First-principles data

| compound | space group | case | functional | remark | result |
|---|---|---|---|---|---|
| SnNiMn(110) | #216 | 6.1 Å thick layer | SevenNet-0 (machine-learned potential) | - | surface energy 1.1 J/m2 |
| SnInCu2Pd2(100) | #107 | 3.8 Å thick layer | PBEsol | - | surface energy 1.2 J/m2 |
| η-manganese(II) nitride(101) | #139 | 10.9 Å thick layer | HSE06 | not the ground state | density of states within about 0.2 eV of the Fermi level 0.157 states/eV per atom; spin polarisation near the Fermi level -61.45 %; largest spin moment on one atom 3.999 μB |
| Y5As3 | #162 | Si substitutional on As (Si_As), 1 of 18 replaced | r2SCAN+SOC | - | density of states within about 0.4 eV of the Fermi level 0.668 states/eV per atom |
| RuLa2SrO6 | #148 | neutral La-site vacancy (V_La), supercell size: 30 atoms, reference: pure elements | r2SCAN | - | formation energy 7.2 eV |
| Al6CuTi | #123 | neutral Al-site vacancy (V_Al) (next to 8 Al and 4 Cu), simulation box of 32 atoms | r2SCAN | - | mean outward shift of the defect site's first shell of neighbours -0.055 Å; largest shift of a host atom 0.109 Å |
| beta-nickel pyrophosphate | - | - | vdW-DF-cx | not the ground state | largest spin moment on one atom 1.627 μB |
| HfSbSe4 | C2/m | - | r2SCAN+D3(BJ) | - | density of states within about 0.2 eV of the Fermi level 0.311 states/eV per atom |
| orthorhombic SiS2 | Ibam | Te substituting for Si, 1 in 16 | HSE06+D3 | - | lattice constant a 5.697 Å; lattice constant b 10.11 Å; lattice constant c 5.583 Å; mean distance from the doped site to its 4 nearest neighbours 2.477 Å; change in volume per atom 3.050 % |
| ordered NbMo0.5W0.5S3Se | #1 | - | SevenNet-0 (machine-learned potential) | doubtful: it includes the strain energy of another functional's geometry | formation energy -0.9 eV/atom |
| Zn3Au2(100) | #43 | 4.6 Å thick layer | SG4 | - | density of states within about 0.2 eV of the Fermi level 0.378 states/eV per atom |
| ZrPtSe2Te2 | P3m1 | I substituting for Se (next to 3 Zr), 1 in 8 | LDA | - | density of states within about 0.4 eV of the Fermi level 0.330 states/eV per atom |
| Mn13Fe3 | Amm2 | Zn substituting for Fe (next to 2 Fe and 10 Mn), 1 in 6 | r2SCAN+rVV10 | doubtful: the cells may be in different spin or electronic states, so their differences needn't come from the stated change | substitution energy -0.7 eV |
| CuAgLa2(010) | #31 | 15.0 Å thick layer | r2SCAN | - | surface energy 1.0 J/m2 |
| Co2Cu5 | I4/mmm | - | MACE-MPA-0 (machine-learned potential) | - | elastic constant C44 86.38 GPa; Poisson's ratio (Hill average) 0.317; longitudinal speed of sound in a polycrystal 4.992 km/s; transverse speed of sound in a polycrystal 2.582 km/s; elastic Debye temperature 378.4 K |
| Al2GaZnMg | #107 | In substitutional on Al (In_Al), 1 of 10 replaced | N12 | - | density of states within about 0.4 eV of the Fermi level 0.243 states/eV per atom |